## β-Si3N4 (space group P63/m), vacancy of N next to a vacancy of Si, on the N site with 3 Si neighbours at a mean 1.74 Å, net spin 0 μB at charge -1 and 1 μB at charge -2, in a metastable form at charge -2
HISS results
remark: a lower electronic state was found; one charge is never the lowest (negative U); the carrier moves to other atoms on the way, and a lower barrier may exist; one vibration describes it poorly; such barriers missed their lab check, and real ones can be far lower
classical capture barrier from the configuration-coordinate curves (electron capture at charge -1): 0.01 eV
Marcus capture barrier (electron capture at charge -1): 0.01 eV